Computed values

HfZrSn₂As₂ in Ima2
functional: DFT (PBEsol)
calculated band-gap energy: 0.00 eV

Pb₂CdSnSe₂S₂ in Pm, -1.6% biaxial strain in the (100) plane
functional: r2SCAN meta-GGA
calculated band-gap energy: 0.00 eV

MgPd₃Cu₂ in P3̄m1, +3% biaxial strain in the (10-10) plane
functional: AM05
calculated band-gap energy: 0.00 eV

Nb₂TaSiGe₅ in C2, -2.4% biaxial strain in the (001) plane
functional: HSE03+SOC
calculated band-gap energy: 0.00 eV